* platinum interstitial in amorphous TaC, relaxed from the largest voids, mean over sites: RPBE on r²SCAN geometries (remark: not checked against measurements; a learned potential made the glass; the glass settled further at some sites) solution energy referenced to bulk Pt -0.50 eV
* extra strontium atom in amorphous hydrogenated silicon carbide (a-SiC:H) with H content of 42%, charge 0, mean over cells' lowest sites: r²SCAN (remark: not checked against measurements; the glass is a bond-switching model) solution energy referenced to bulk Sr -0.41 eV, solution energy referenced to the isolated Sr atom -2.24 eV